{"formula": "Sn2Cu2Ce", "sg": "P4/nmm", "xc": "DFT (r2SCAN)", "highest spin moment in any atom-centred sphere [μB]": 1.03}